PtCdBr6 (space group R-3m, #166) by PBE => hole effective mass (harmonic mean over directions) 2.349 mₑ
Sn2S3Se (space group Cm) by r2SCAN+rVV10 => hole effective mass (harmonic mean over directions) 0.806 mₑ
ordered Mg0.5Zn0.5SiN2 (space group P2_1, #4), -3% [001] uniaxial strain by PBE (remark: doubtful) => hole effective mass (harmonic mean over directions) 1.380 mₑ
Mg2PBr (space group R3m, #160) by RPBE (remark: doubtful) => hole effective mass (harmonic mean over directions) 0.449 mₑ
anti-Ruddlesden–Popper Ca4As2O (space group I4/mmm), -1% uniaxial strain along [001] by PBE => hole effective mass (harmonic mean over directions) 0.406 mₑ
Zn2RbBO3F2 (space group R32, #155) by AM05 => hole effective mass (harmonic mean over directions) 1.998 mₑ
ordered Mg0.5Zn0.5O (space group P3m1, #156), +0.75% [0001] uniaxial strain by PBE+D3 => hole effective mass (harmonic mean over directions) 1.041 mₑ
ordered LuTa0.5Nb0.5O4 (space group P2, #3) by PBE => hole effective mass (harmonic mean over directions) 1.960 mₑ
Al2GaN3 (space group P3m1, #156), +3% axial strain along [0001] at fixed cross-section by PBE+D3 (remark: doubtful) => hole effective mass (harmonic mean over directions) 0.551 mₑ
TiSi2C3 (space group P3m1, #156), -0.75% (0001) biaxial strain by LDA => hole effective mass (harmonic mean over directions) 0.766 mₑ, strain energy Es 1.847 meV per atom, mean in-plane stress (negative in compression) -3.563 GPa
GeSi2O6 (space group C222, #21), (001) in-plane biaxial strain of +3%, no out-of-plane cell relaxation by PBEsol (remark: doubtful) => hole effective mass (harmonic mean over directions) 2.946 mₑ
GeSi11 (space group C2, #5), applied [100]–[010] shear of +0.75% by GFN1-xTB (tight binding) => hole effective mass (harmonic mean over directions) 0.295 mₑ, strain energy Es 0.218 meV per atom, stress in shear 0.422 GPa
ordered W0.5Mo0.5SeTe (space group P-6m2, #187), (0001) in-plane biaxial strain of +2.4%, no out-of-plane cell relaxation by LDA (remark: doubtful: the gap is so narrow that the bands may be inverted) => hole effective mass (harmonic mean over directions) 0.879 mₑ
TiO2-II (space group Pbcn, #60) by LDA => hole effective mass (harmonic mean over directions) 1.435 mₑ [measured: TiO2 (anatase, I41/amd): hole mass = 0.8 m_e (298 K)]
Ta2Zn4O9 (space group P-3c1, #165), -1.5% (0001) biaxial strain by LDA => hole effective mass (harmonic mean over directions) 1.448 mₑ, strain energy Es 5.657 meV per atom, mean in-plane stress (negative in compression) -5.492 GPa
TiSnPb2O6 (space group Pmm2, #25), -1.6% (001) biaxial strain by PBE (remark: doubtful) => hole effective mass (harmonic mean over directions) 0.691 mₑ
Zn2Cd4S3Se3 (space group P3m1, #156) by r2SCAN => hole effective mass (harmonic mean over directions) 0.390 mₑ
Sr2TiHfO6 (space group I4/m) by vdW-DF2 (remark: doubtful) => hole effective mass (harmonic mean over directions) 1.868 mₑ
Hf3ZrO8 (space group P2/m), at 3 GPa by WC => hole effective mass (harmonic mean over directions) 1.886 mₑ
ZnCd5S6 (space group Cm, #8) by GLLB-SC => hole effective mass (harmonic mean over directions) 0.393 mₑ
In3BP4 (space group P-43m) by WC (remark: doubtful) => hole effective mass (harmonic mean over directions) 0.468 mₑ
ordered LuGa0.5Al0.5O3 (space group Cm, #8) by PBE (remark: doubtful) => hole effective mass (harmonic mean over directions) 1.199 mₑ
spinel MgRh2O4 (space group Fd-3m), -1% uniaxial strain along [001] by PBEsol (remark: doubtful) => hole effective mass (harmonic mean over directions) 2.807 mₑ
ordered CdS0.75Se0.25 (space group P3m1, #156), -1% (0001) biaxial strain by optB88-vdW => hole effective mass (harmonic mean over directions) 0.286 mₑ